We ran rev-vdW-DF2 on HfWN2 (P-3m1, No. 164) and found that its D(E) averaged from about 0.4 eV below to about 0.4 eV above EF is 0.270 states/eV per atom and its relative energy vs. C2/m ordering is 47.54 meV per atom.
When Co3Ni5B4 (Amm2, No. 38) (under biaxial strain of -3% in the (001) plane, other dimensions fixed) is calculated with PBEsol, the D(E) averaged from about 0.4 eV below to about 0.4 eV above EF is 0.867 states/eV per atom, the electron spin polarization in an energy window around EF is -14.65 % and the largest atomic spin magnetic moment is 0.556 μB.
We ran r2SCAN on CoCuTe4 (P21/c, No. 14) (biaxially strained by +3% in the (001) plane) and found that its D(E) averaged from about 0.4 eV below to about 0.4 eV above EF is 0.372 states/eV per atom.
When MnP-type palladium monosilicide (Pnma, No. 62) is calculated with PBE, the D(E) averaged from about 0.4 eV below to about 0.4 eV above EF is 0.285 states/eV per atom.
We ran PBEsol on Ti3C2Si (P63/mmc, No. 194) ([1-100] axis strained uniaxially by -0.5%) and found that its D(E) averaged from about 0.4 eV below to about 0.4 eV above EF is 0.303 states/eV per atom, its E(ε) − E(0) is 0.342 meV per atom and its σ (uniaxial, tension positive) is -1.752 GPa.
When Mo3ReS8 (Imm2, No. 44) (under biaxial strain of +2% in the (010) plane, other dimensions fixed) is calculated with vdW-DF2, the D(E) averaged from about 0.4 eV below to about 0.4 eV above EF is 0.346 states/eV per atom.
We ran LDA on NbSn2 (Fddd, No. 70) ([001] axis strained uniaxially by +2.4%) and found that its D(E) averaged from about 0.4 eV below to about 0.4 eV above EF is 0.542 states/eV per atom.
When NbMo3N4 (P-6m2, No. 187) (P-6m2 site ordering, fraction of unlike pairs = 12%) is calculated with r2SCAN, the D(E) averaged from about 0.4 eV below to about 0.4 eV above EF is 0.437 states/eV per atom and the relative energy vs. P-3m1 ordering is -0.153 meV per atom.
When Li3Ga3NbO8 (R-3m, No. 166) is calculated with PBE (remark: doubtful), the D(E) averaged from about 0.4 eV below to about 0.4 eV above EF is 0.244 states/eV per atom.
When V2MoS6 (P42/mnm, No. 136) is calculated with WC, the D(E) averaged from about 0.4 eV below to about 0.4 eV above EF is 0.731 states/eV per atom.
When VO2 (vanadium dioxide) (Pmc21, No. 26) (at 3 GPa) is calculated with LDA (remark: not the ground state; doubtful: the cells may differ in a second way, such as a distortion that only some of them made, so their differences needn't come from the stated change), the D(E) averaged from about 0.4 eV below to about 0.4 eV above EF is 0.871 states/eV per atom, the electron spin polarization in an energy window around EF is 0.32 % and the largest atomic spin magnetic moment is 0.287 μB.
We ran WC on MgIr4O8 (R3m) and found that its D(E) averaged from about 0.4 eV below to about 0.4 eV above EF is 0.579 states/eV per atom.
We ran LDA on SnGe5Si2 (P3m1, No. 156) (P3m1 site ordering, fraction of unlike pairs = 40%) and found that its D(E) averaged from about 0.4 eV below to about 0.4 eV above EF is 0.098 states/eV per atom.
When Hf2Ta3Nb2C7 (I4mm, No. 107) is calculated with PBE, the D(E) averaged from about 0.4 eV below to about 0.4 eV above EF is 0.290 states/eV per atom.
We ran r2SCAN on W4Se3Te5 (Pm, No. 6) (under biaxial strain of +1.5% in the (001) plane, other dimensions fixed) and found that its D(E) averaged from about 0.4 eV below to about 0.4 eV above EF is 0.230 states/eV per atom.
When Au2Pd2SnSb (Pmm2, No. 25) (same cell size and shape as Au2In2SnSb) is calculated with PBEsol, the D(E) averaged from about 0.4 eV below to about 0.4 eV above EF is 0.519 states/eV per atom.
We ran LAK on Sc12MnCoTe4 (P-62m) and found that its D(E) averaged from about 0.4 eV below to about 0.4 eV above EF is 0.888 states/eV per atom.
We ran PBE on ReSSe (P-6m2) and found that its D(E) averaged from about 0.4 eV below to about 0.4 eV above EF is 0.704 states/eV per atom.
We ran PW91 on Zr2Fe3Ge (P63/mmc) and found that its D(E) averaged from about 0.4 eV below to about 0.4 eV above EF is 0.653 states/eV per atom, its electron spin polarization in an energy window around EF is -8.22 % and its largest atomic spin magnetic moment is 1.686 μB.
When antiperovskite tetracobalt nitride (spin-paired calculation) is calculated with vdW-DF-cx, the D(E) averaged from about 0.4 eV below to about 0.4 eV above EF is 2.263 states/eV per atom and the energy relative to the ferromagnetically initialized state is 185.6 meV per Co atom.
When Ba2Sc2MnO6 (I4/mmm, No. 139) is calculated with rSCAN (remark: doubtful), the D(E) averaged from about 0.4 eV below to about 0.4 eV above EF is 0.192 states/eV per atom and the electron spin polarization in an energy window around EF is -27.89 %.
When MgCo6P4 (P-6m2) is calculated with LDA, the D(E) averaged from about 0.4 eV below to about 0.4 eV above EF is 0.588 states/eV per atom.
We ran PBE+D3(BJ) on V3NbS4Se4 (P-6m2, No. 187) and found that its D(E) averaged from about 0.4 eV below to about 0.4 eV above EF is 0.501 states/eV per atom, its electron spin polarization in an energy window around EF is -12.16 % and its largest atomic spin magnetic moment is 0.824 μB.
We ran PBE on Cu4SnSiO8 (P2/m, No. 10) and found that its D(E) averaged from about 0.4 eV below to about 0.4 eV above EF is 0.542 states/eV per atom.
We ran PBE on TiTaNbN3 (Pmm2, No. 25) ([001] axis strained uniaxially by +2%) and found that its D(E) averaged from about 0.4 eV below to about 0.4 eV above EF is 0.431 states/eV per atom.
We ran LDA on HfWTi2O8 (Pmm2, No. 25) (biaxially strained by -1.5% in the (001) plane) and found that its D(E) averaged from about 0.4 eV below to about 0.4 eV above EF is 0.135 states/eV per atom.
When HfNbTi2O8 (Pm, No. 6) (under +1.2% shear between [100] and [010]) is calculated with PBE (remark: doubtful), the D(E) averaged from about 0.4 eV below to about 0.4 eV above EF is 0.333 states/eV per atom and the electron spin polarization in an energy window around EF is 38.25 %.
We ran PBEsol on Co4NiSi10 (Immm, No. 71) (biaxially strained by -1.6% in the (001) plane) and found that its D(E) averaged from about 0.4 eV below to about 0.4 eV above EF is 0.288 states/eV per atom, its E(ε) − E(0) is 6.937 meV per atom and its average in-plane normal stress (+ tensile, − compressive) is -5.752 GPa.
When Hf3ZrTi2N6 (P-1) (+0.8% biaxial strain in the (001) plane) is calculated with LDA, the D(E) averaged from about 0.4 eV below to about 0.4 eV above EF is 0.370 states/eV per atom.
We ran PBEsol on MoSi2C3 (P3m1, No. 156) and found that its D(E) averaged from about 0.4 eV below to about 0.4 eV above EF is 0.307 states/eV per atom.
We ran LDA on Sc3B5N8 (P3m1, No. 156) and found that its D(E) averaged from about 0.4 eV below to about 0.4 eV above EF is 0.277 states/eV per atom.
We ran rVV10 on Ge2SbInTe5 (P3m1, No. 156) (P3m1 site ordering, fraction of unlike pairs = 40%) and found that its D(E) averaged from about 0.4 eV below to about 0.4 eV above EF is 0.268 states/eV per atom and its energy relative to the P3m1 ordering with 20% unlike pairs is -1.645 meV per atom.